With transition-state theory on optB88-vdW//r2SCAN+rVV10 (no better than guessing on published processes), we obtain for the initial uptake of dicarbonyl(cyclopentadienyl)(ethyl)ruthenium with no inhibitor on bare Ru(0001) vs. monoclinic ZrO$_2$($\bar{1}$11) hydroxylated to 4.5 nm⁻² bridging OH (precursor partial pressure 10 Pa) (remark: r2SCAN+rVV10 missed its lab check on sticking probabilities; first steps on ideal surfaces, not a film's selectivity; this approach missed its lab check on selectivity; uptake on Ru(0001) may be too high) a log10 of the uptake selectivity for Ru(0001) over ZrO$_2$ (ratio of rates) at 150 °C of 11.4, a log10 of the uptake selectivity for Ru(0001) over ZrO$_2$ (ratio of rates) at 250 °C of 9.3 and a log10 of the uptake selectivity for Ru(0001) over ZrO$_2$ (ratio of rates) at 350 °C of 7.9.